SrMnAl11 in C2/m / DFT (r2SCAN) / maximum spin moment within an atomic sphere 2.84 μ_B
MnNbO6Sr2 in I4/m / r2SCAN+U / maximum spin moment within an atomic sphere 3.30 μ_B